At the r²SCAN+U+rVV10 level, Rb<sub>2</sub>CuVCl<sub>6</sub> in P-3m1 shows a shortest V–Cl bond length of 2.41 Å, a shortest Cu–Cl bond length of 2.49 Å and a shortest Rb–Cl bond length of 3.48 Å.

According to DFT-r2SCAN, Cu<sub>6</sub>AuZn<sub>2</sub> in C2/m has a Cu–Cu nearest-neighbor distance of 2.50 Å, a shortest Cu–Zn bond length of 2.53 Å and a shortest Cu–Au bond length of 2.64 Å.

At the DFT-r2SCAN level, DyFe₆Sn₆ in No. 63 shows a Fe–Fe nearest-neighbor distance of 2.70 Å, a shortest Fe–Sn bond length of 2.70 Å and a shortest Dy–Sn bond length of 3.01 Å.

At the r²SCAN+U level, MnSiF<sub>6</sub> in P2<sub>1</sub>/c shows a shortest Si–F bond length of 1.69 Å and a shortest Mn–F bond length of 2.12 Å.

According to DFT-r2SCAN, Sc<sub>3</sub>ZrRh in C2/m has a shortest Sc–Rh bond length of 2.69 Å and a Zr–Zr nearest-neighbor distance of 3.08 Å.

At the r²SCAN+rVV10 level, C<sub>11</sub>H<sub>12</sub>ClF<sub>3</sub>N<sub>2</sub>O<sub>2</sub>RuS in P-1 shows a shortest H–C bond length of 1.08 Å, a shortest N–C bond length of 1.15 Å, a shortest C–F bond length of 1.34 Å, a C–C nearest-neighbor distance of 1.41 Å, a shortest O–S bond length of 1.44 Å and a shortest N–Ru bond length of 2.03 Å.

According to DFT-r2SCAN, low cristobalite (SiO<sub>2</sub>) has a shortest Si–O bond length of 1.61 Å.

At the r²SCAN+rVV10 level, K<sub>2</sub>Hf<sub>2</sub>S<sub>5</sub> in C2/c shows a shortest Hf–S bond length of 2.39 Å and a shortest K–S bond length of 3.04 Å.

At the DFT-r2SCAN level, LiSrTlSn in R3m shows a shortest Li–Sn bond length of 2.83 Å, a shortest Li–Tl bond length of 2.97 Å and a shortest Sr–Tl bond length of 3.44 Å.

At the r²SCAN+rVV10 level, CsNaHfS<sub>3</sub> in Cmcm shows a shortest Hf–S bond length of 2.32 Å, a shortest Na–S bond length of 2.69 Å and a shortest Cs–S bond length of 3.52 Å.

At the r²SCAN+rVV10 level, SrGe<sub>2</sub>As<sub>2</sub> in R-3m shows a shortest Ge–As bond length of 2.61 Å and a shortest Sr–As bond length of 3.10 Å.

At the r²SCAN+rVV10 level, CsPaTe<sub>2</sub> in R-3m shows a shortest Pa–Te bond length of 3.15 Å and a shortest Cs–Te bond length of 3.75 Å.